DFT results

Task: estimate the HISS result for N interstitial near the SiO2/Si3N4 interface (on the a-SiO2 side, 1.7 Å from interface 1, bonds to Si: 3 at charge +1, 2 at charge -3) (remark: one site in one model; includes a wider rearrangement of the stack; the defect moves or rebonds away from this site; not converged with the cell's size; its depth differs with its charge; the same calculation in HSE06 missed its lab check).
Answer: transition level above valence band of amorphous Si3N4 (0/-1) 1.45 eV and transition level above valence band of amorphous Si3N4 (-1/-3) 2.28 eV